Computed values

rev-vdW-DF2 run on Si(001)-2×1 with all other surface sites capped by H, band of the Ge-H stretch of GeH2 bonded to two Si (the higher in wavenumber of 2 such; one mode per cell) at the reacting site before the step Cl* + H* → HCl(g) (with one atom from each of two neighbouring top atoms that aren't dimerised (SiH-Cl and GeH-H); each site atom also has an outer H), simulation cell of 2.4 nm² (remark: not checked against measurements) finished: per-cell infrared absorption intensity for light polarized normal to the surface = 4.9 km/mol
DFT (PBEsol) run on hydroxylated (101) face of α-cristobalite SiO₂ with 4.9 OH nm⁻² present as single silanols, band of the antisymmetric Si-O stretch of O bonded to two Si (one mode per cell) at the reacting site after the step O-H* + Si(nPr)Cl3 → O-Si(nPr)Cl2* + HCl, simulation cell of 1.6 nm² (remark: not checked against measurements; the product may have lower forms) finished: per-cell infrared absorption intensity for light polarized normal to the surface = 300 km/mol